First-principles data

## monoclinic Hg$_{2}$PaF$_{7}$ in Cc, no. 9
r²SCAN+rVV10 results
electron occupation of the 2p subshell per fluorine atom: 5.5
occupied F 2p band center relative to the valence band maximum: -3.44 eV